Calculations on ordered AlP0.6Sb0.4 (Imm2) with GGA-PBEsol yield a compression modulus of 71 GPa.
With GGA-PBEsol, we obtain for Nb2RuSi2 (P4/mbm) a compression modulus of 219 GPa.
Calculations on Pd7Te (Fm-3m) with HSE yield a compression modulus of 165 GPa.
Calculations on CaMgGa2Al (I-4m2) with PET-OMat-S (machine-learned potential) yield a compression modulus of 50 GPa.
With PET-OMat-S (machine-learned potential), we obtain for Nb2W3Mo4 (P-3m1) a compression modulus of 251 GPa.
With r²SCAN, we obtain for Sr3Pd2Sn3 (C2/m) a compression modulus of 43 GPa.
Calculations on Mg3La3Pt2Pd (P-62m) with PET-MAD-S 1.6 (machine-learned potential) yield a compression modulus of 61 GPa.
Calculations on ordered BeZnTe1.5S0.5 (Cm) with GGA-PBEsol yield a compression modulus of 59 GPa.
Calculations on La3RhSe2 (I4/mmm) with GGA-PBEsol yield a compression modulus of 72 GPa.
Calculations on Sc4Cu3Ag3 (Amm2) with MACE-MPA-0 (machine-learned potential) yield a compression modulus of 82 GPa.
With r²SCAN, we obtain for SrCaWO5 (P1) a compression modulus of 68 GPa.
With PET-OMat-S (machine-learned potential), we obtain for Sc3HfZr2Ir6 (Cmmm) a compression modulus of 167 GPa.